Calculations on the elementary step AlH₂(CH₃)* + * → AlH(CH₃)* + H* on NiAl(100) with Al termination with rev-vdW-DF2 yield an Al-H bond length in the transition state (breaking bond) of 3.11 Å, a ν_imag of the transition state (magnitude, slab frozen) of 400 cm-1, a net adsorbate charge at the transition state from Bader analysis of -1.15 e and a ZPE difference between transition state and initial state of -0.07 eV.